{"compound": "non-crystalline In–Ga–Zn oxide with [In]:[Ga]:[Zn] = 4:2:3", "system": "H on metal at interstitial H (charge -1)", "method": "HSE06 on r2SCAN geometries", "remark": "such values missed their lab check, which had only other elements; a learned potential made the glass; some sites include a lasting rearrangement of the glass; most sites probably have a lower form", "avg. absolute ²H QCC (C_Q, 23 sites) [MHz]": 0.057, "lower end of the range of ²H C_Q magnitudes at 23 sites [MHz]": 0.034, "maximum magnitude of the ²H quadrupolar coupling constant C_Q over 23 sites [MHz]": 0.077, "variability (1 SD) in the magnitude of the ²H QCC (C_Q) across 23 sites [MHz]": 0.012, "size of the quadrupole coupling C_Q of ²H (mean over the 8 sites where it's bonded to 2 In) [MHz]": 0.059, "size of the quadrupole coupling C_Q of ²H (mean over the 5 sites where it's bonded to 1 In and 1 Zn) [MHz]": 0.066}